Computed values

At the MACE-MPA-0+D3(BJ) (machine-learned potential) level, Cu3VSe2S2 (Cmm2) shows a ΔE<sub>mix</sub> vs. P-43m Cu<sub>3</sub>VSe<sub>4</sub> and P-43m Cu<sub>3</sub>VS<sub>4</sub> of -4.989 meV atom⁻¹.